Experimentally, unstrained CsPbI3 (phase not stated) has a refractive index of 2.46 (at 435 nm). cesium lead triiodide (#63) (-0.8% isotropic strain within the (001) plane) was studied in HSE06, where its strong optical absorption onset E_onset at 10 μm⁻¹ equals 3.262 eV, its power reflection coefficient at 589 nm equals 15.90 %, its refractive index at a wavelength of 589 nm equals 2.326, its optical constant k at λ = 589 nm equals 0.000, its refractive index at a wavelength of 193 nm equals 1.422 and its optical constant k at λ = 193 nm equals 0.569. Sn2Ta2O7 (C2/m) (+2% biaxial strain in the (001) plane) was studied in r²SCAN, where its calculated smallest valence-to-conduction band gap at the same k-point equals 2.347 eV.